We ran HSE06 (partly with r2SCAN force constants) + T-matrix and Boltzmann transport on a hafnium-for-indium substitution (Hf$_\text{In}$) in ZnInGaO$_{4}$ (R3m, No. 160) (ordered structure, +1 charge state, defect concentration 1×10²⁰ cm⁻³, electron-phonon scattering neglected) (remark: the same calculation in r2SCAN missed its lab check on dopants that give free carriers; the defect's scattering is probably a little low; the real, disordered material conducts heat much less well) and found that its phonon thermal conductivity normal to the c-axis at 300 K is 25.2 W/(m·K) and its phonon thermal conductivity parallel to the c-axis at T = 300 K is 18.2 W/(m·K). We ran DFT-PBEsol on polar Pca2₁ HfO$_{2}$ containing Sr on 3.12% of cation sites together with compensating O-site vacancies on 1.56% of O sites (biaxially strained (-1%) (111) film, single Hf$_{31}$SrO$_{63}$ SQS, coherent polarization reversal by exchange of the polar and nonpolar spacer layers) (remark: not checked against measurements) and found that its energy barrier for polarization reversal is 70.9 meV per formula unit, its ΔE between final and initial polarization states, E$_{final}$ − E$_{initial}$, with dopants kept on their original sites is 26.7 meV per formula unit and its P$_{s}$ along c (ΔP/2) is 51.4 μC/cm². When the (01-12) Be surface (P6$_{3}$/mmc, No. 194) (slab t = 15.8 Å, layer spacing at cut d = 0.44 Å, reconstructed cell a = 2.26 Å, b = 10.60 Å, Be site 0.23 Å below top atom) is calculated with DFT-r2SCAN, the minimum Be-Be distance is 2.176 angstrom. When AlH$_{2}$(N(CH$_{3}$)$_{3}$) on the (110) surface of molybdenum is calculated with optB88-vdW//rev-vdW-DF2 (remark: the same calculation in rev-vdW-DF2 missed its lab check; some starts fell apart, so it may be short-lived), the reaction energy to form it from solid aluminum and gaseous CH$_{4}$, NH$_{3}$ and H$_{2}$ is -0.47 eV. When polar Pca2₁ ZrO$_{2}$ with cation-site fractions of 3.12% Zn and 3.12% W (fully relaxed Zr$_{30}$ZnWO$_{64}$ supercell, one special quasi-random structure) is calculated with r2SCAN+rVV10, the mass per unit volume is 6.162 g/cc and the effective polar optical phonon frequency is 299 1/cm. When an Ir cluster (n = 3) deposited on α-cristobalite SiO$_{2}$(101) with 4.9 Q³ (single) silanols per nm² (lowest-energy isomer identified, without surface reaction) is calculated with rev-vdW-DF2 (remark: the same calculation in r2SCAN+rVV10 missed its lab check; rests on an intact structure that is metastable against reacting with the surface), the ΔE per atom relative to bulk metal is 4.01 eV and the cluster binding energy per atom with respect to atoms in vacuum (> 0 if bound) is 3.69 eV. We ran scalar-relativistic PBE0 on an isolated pair of neutral B and Fe atoms (lowest electronic state found, spin-unrestricted) (remark: unlike r2SCAN's) and found that its 2M_S at R = 1.3 Å is 3. We ran transition-state theory on r2SCAN+rVV10 on the reaction Si-N + H2S → Si-SH + H-N of one molecule with one Si-N bond in hydrogenated amorphous silicon carbonitride (SiCN:H) with 39% H (modelled as Si36N22C28H54) (at one 1.79 Å bond picked for a low product, with the attacked Si bonded to 4 N, and the leaving N to 3 Si at angles of 112° and 127° to the bond) (remark: not checked against measurements; the glass is a bond-switching model; no tunnelling or back reaction) and found that its decadic logarithm of the kinetic prefactor in s⁻¹ with the zero-point vibrational term at 900 °C is 11.1. We ran ωB97M-V//ωB97X-D3(BJ) on the gas-phase dissociation MgCp(NCO)⁻ → Mg(NCO)⁻ + Cp (remark: not checked against measurements) and found that its fragmentation energy at 0 K is 2.25 eV. When GaN (wurtzite), Sr content 12.5% and Ti content 12.5% of cation sites (σ = 0, monodomain, single SQS configuration, Ga$_{36}$Sr$_{6}$Ti$_{6}$N$_{48}$) is calculated with r2SCAN+rVV10, the e33^clamped-ion is -0.89 C m⁻², the internal-strain contribution to the piezoelectric constant e33 is 1.76 C m⁻² and the clamped-ion elastic constant C33 is 380 GPa. We ran r2SCAN on r2SCAN+rVV10 geometries on intact adsorbed AlMeCl2 on β-Si$_{3}$N$_{4}$(0001) termination carrying 6.0 NH$_{2}$ + 6.0 NH per nm² (coverage = 0.67/nm2) and found that its adsorbate-induced VL shift vs. the surface before adsorption is 1.22 eV. We ran ωB97X-D3(BJ) on gaseous GeOI⁺ (singlet, rearranged, cation of: iodooxogermanium) and found that its ω$_{harm}$ (mode 1 of 3, numbered by increasing wavenumber) is 143 1/cm, its ω$_{harm}$ (mode 2 of 3, numbered by increasing wavenumber) is 585 1/cm and its ω$_{harm}$ (mode 3 of 3, numbered by increasing wavenumber) is 745 1/cm. When a lone Ru adatom on two epitaxial Ni monolayers strained to the in-plane lattice of the underlying Co(0001) is calculated with RPBE (remark: not checked against measurements; the added element's arrangement is assumed), the hopping diffusion barrier E$_{hop}$ along the lowest-barrier direction is 0.083 eV. We ran DFT-HSE06 on a Si dangling bond (backed by two Si and one Ge) near the interface of SiO2 on Si0.5Ge0.5(001) strained to Si (0.8 Å into the Si0.5Ge0.5 from interface 2) (remark: one site in one model; this method failed its lab check on Si and SiC) and found that its effective correlation energy U_eff at charge state 0 is 0.85 eV. We ran ωB97M-V//ωB97X-D3(BJ) on electron-impact dissociative attachment of GeCl$_{3}$I gas forming GeCl$_{2}$I and Cl⁻ (remark: not checked against measurements) and found that its reaction threshold energy from thermochemistry at 0 K is 0.07 eV. We ran HSE06 on r2SCAN geometries on 1.5×10²¹ cm⁻³ Sb-doped Si$_{3}$Ge (P-4m2 host, Ge-site dopant fraction 12.5%) (long-range-ordered alloy, regularly spaced neutral dopants, constrained to the pristine r2SCAN cell, no SO coupling) (remark: this method missed its lab check; the sampled k-points may miss some valleys) and found that its Fermi energy measured from the top of the valence band is 1.354 eV, its m*$_{opt}$ (electrons) is 0.432 m_0 and its ħω_p is 2.19 eV. We ran RPBE on Si (Fd-3m, No. 227) (fully relaxed (110)[001] shear deformation) (remark: the same calculation in r2SCAN missed its lab check) and found that its theoretical shear strength at the first true-stress peak is 16.4 GPa. We ran DFT-HSE06 on a substitutional Gd impurity in Ge (germanium) (Δμi = 0 for all elements, relative to the elemental phases) (remark: an unsure finite-size correction; the guest's 4f shell is frozen; not checked against measurements) and found that its defect formation enthalpy with the Fermi energy at midgap is 1.41 eV, its equilibrium charge state for a mid-gap Fermi level is -1 e and its formation energy (charge -1, Fermi level at VBM) is 1.78 eV. We ran r2SCAN-D4//ωB97X-D3(BJ) on the gas-phase dissociative ionization e⁻ + In(OiPr)3 → In(OiPr)2 + OiPr⁺ (rearranged) + 2 e⁻ (remark: not checked against measurements) and found that its reaction threshold energy from thermochemistry at 0 K is 8.51 eV. We ran DFT-r2SCAN on polar orthorhombic (Pca21) ZrO2 with Co on 6.25% of the cation sites and compensating vacancies on 3.12% of the O sites (stress-free, one quasi-random Zr30Co2O62 cell, uniform polarization reversal with the polar and spacer layers swapping roles) (remark: the same calculation in r2SCAN+rVV10 missed its lab check; real films switch at far lower fields) and found that its E$_{c}$,int from the path's maximum slope, forward direction is 7.7 MV/cm and its E$_{c}$,int from the path's maximum slope, backward direction is 2.5 MV/cm. We ran rev-vdW-DF2 on the dissociation of adsorbed SiCl$_{4}$ into adsorbed SiCl$_{3}$ and Cl on the Si-terminated (111) surface of C54-phase TiSi$_{2}$ with 8.8 preadsorbed Si atoms per nm² (surface cell area 1.36 nm²) (remark: DFT didn't follow the whole path) and found that its silicon-chlorine distance in the activated complex (bond being broken) is 2.24 angstrom, its ν$_{imag}$ of the transition state (magnitude, slab frozen) is 27 1/cm, its total net Bader charge of the adsorbed species in the TS geometry is -0.47 e and its ΔE$_{ZPE}$‡ for the forward reaction is -0.03 eV. We ran r2SCAN+rVV10 on h-BN-like GaN with 8.33% Gd substitution on the cation sublattice, layers constrained to be planar (epitaxially strained to the (0001) plane of the wurtzite phase at -1% biaxial strain, single Ga$_{44}$Gd$_{4}$N$_{48}$ SQS) and found that its effective coordination of Ga atoms is 3.1, its average bond length of Ga is 1.847 angstrom, its effective coordination of Gd atoms is 4.2, its average bond length of Gd is 2.213 angstrom, its effective coordination of N atoms is 2.9 and its average bond length of N is 1.849 angstrom. When the etch step *HfCl2 + *O + HF(g) + H2O(g) → *HfCl2-F + *O-H + H2O(g) (HF splitting its H-F bond over HfCl2 and O, with H2O as the proton's relay) on chlorinated monoclinic HfO2(-111), with 2.3 terminal Cl and 6.9 bridging Cl per nm² (at a site where one Hf atom starts bonded to O at 1.98, O at 2.03, O at 2.06, O at 2.17, O at 2.31, Cl at 2.42, Cl at 2.73 Å, 1.31 nm² cell) is calculated with transition-state theory on rev-vdW-DF2//r2SCAN+rVV10 (remark: not checked against measurements; a barrierless path may exist; a higher saddle may lie on the way; includes the strain of a crowded layer; the products lie above the transition state), the log10(k/s⁻¹) from the adsorbed state at 25 °C is -9.2, the log10(k/s⁻¹) from the adsorbed state at 250 °C is -0.9 and the log10(k/s⁻¹) from the adsorbed state at 600 °C is 3.5. We ran transition-state theory on optB88-vdW//r2SCAN+rVV10 on Mo(C6H6)2 adsorbed on a full inhibitor layer of aniline (bound by aniline → C6H6N* + ½ H2; 2.0 per nm²), less one molecule per cell, on bare W(110) (1.48 nm² cell, gas at 10 Pa) (remark: not checked against measurements; a structure isn't fully relaxed; with estimated vibrations) and found that its lg θ$_{eq}$ for molecular adsorption at 250 °C, with no reactions considered is 0.0. We ran harmonic transition-state theory on rev-vdW-DF2 on the reaction SiCH3* → CH3* + Si* on Si-terminated ZrSi2(021) (axes c < a < b) (remark: this method missed its lab check on barriers) and found that its log10(k$_{1}$/s⁻¹), forward step, T = 200 °C is -5.3, its log10(k$_{1}$/s⁻¹), forward step, T = 300 °C is -2.2, its log10(k$_{1}$/s⁻¹), forward step, T = 400 °C is -0.1 and its log10 of the reverse rate coefficient in s⁻¹ per surface site at 300 °C, for unit coverages of the reacting species is -3.6. We ran harmonic transition-state theory on RPBE//rev-vdW-DF2 on the reaction CH3C(CH3)OH* → CH3C(CH3)O* + H* on Ru(0001) and found that its log10(k$_{1}$/s⁻¹), forward step, T = 200 °C is 6.9, its log10(k$_{1}$/s⁻¹), forward step, T = 300 °C is 8.0, its log10(k$_{1}$/s⁻¹), forward step, T = 400 °C is 8.8 and its log10 of the reverse rate coefficient in s⁻¹ per surface site at 300 °C, for unit coverages of the reacting species is 2.7. We ran DFT-r2SCAN on a Ga atom (neighbours O at 1.86, 1.86, 1.90, 1.91 and 2.13 Å; nearest metal In at 2.99 Å; 3.01 Å from the defect) at an O vacancy (charge +2; the missing O was bonded to 1 In and 2 Ga; nearest metals Ga at 1.7 Å, Ga at 1.8 Å, In at 2.1 Å, Ga at 3.0 Å and Ga at 3.2 Å) in amorphous In-Ga-O with In:Ga = 1:1 (remark: such values missed their lab check; a learned potential made the glass) and found that its quadrupole interaction constant C_Q of the ⁷¹Ga nucleus is 7.8 MHz and its asymmetry parameter η of the electric field gradient tensor is 0.78. When an isolated pair of neutral Mg and Si atoms (lowest electronic state found, spin-unrestricted) is calculated with scalar-relativistic MP2 (remark: unlike r2SCAN's), the 2M_S at R = 0.15 Å is 0.00. When an isolated pair of neutral Ge and Cd atoms (lowest electronic state found, relative to the separate atoms) is calculated with scalar-relativistic MP2 (remark: not checked against measurements), the interatomic potential energy U(r) at r = 2.2 Å is 0.038 eV and the interatomic potential energy U(r) at r = 2.4 Å is -0.193 eV. We ran DFT-r2SCAN on manganese at an interstitial site (Mn$_\text{i}$) in zinc-blende SiGe (ordered-alloy cell, N↑ − N↓ equivalent to 5 μB with defect charge +2 and 4 μB with defect charge +1) and found that its configuration-coordinate difference ΔQ between the q = +2 and q = +1 equilibrium geometries is 1.28 amu^½ Å and its largest atomic displacement between the +2 and +1 charge states is 0.08 angstrom. When H on Se's site in monoclinic As2Se3 (P21/c) (on the 4e site with 2 As neighbours at a mean 2.41 Å) is calculated with r2SCAN+rVV10, the nearest-neighbour distance d$_{NN}$ of H (neighbour: As), charge +1 is 1.54 angstrom, the off-center distance of the H dopant, charge state +1 is 0.84 angstrom, the nearest-neighbour distance d$_{NN}$ of H (neighbour: As), charge 0 is 1.55 angstrom, the off-center distance of the H dopant, charge state 0 is 0.92 angstrom, the nearest-neighbour distance d$_{NN}$ of H (neighbour: As), charge -1 is 1.53 angstrom and the off-center distance of the H dopant, charge state -1 is 1.22 angstrom. When the reaction Mo(cht)(CO)3 → Mo(cht)(CO)2* + CO (Mo(cht)(CO)3 = tricarbonyl(cycloheptatriene)molybdenum) at a full inhibitor layer of ethanol (bound by EtOH + OH* → C2H5O* + H2O; 5.4 per nm²), less one molecule per cell, on amorphous Al$_{2}$O$_{3}$ with 7.2 OH/nm² (supercell area 1.11 nm², p$_{gas}$ = 10 Pa) is calculated with transition-state theory on HSE06-D3(BJ)//r2SCAN+rVV10 (remark: not checked against measurements; a spectator ligand has slipped on or left its metal; from a constrained structure, not a true saddle; one patch of a glass that a learned potential made; the separated products may be too high; the slab has a lower form; with estimated vibrations), the log10 of the net turnover frequency in s⁻¹ at 150 °C, neglecting competing reactions is -31.2, the log10 of the net turnover frequency in s⁻¹ at 250 °C, neglecting competing reactions is -25.7 and the log10 of the net turnover frequency in s⁻¹ at 350 °C, neglecting competing reactions is -21.9.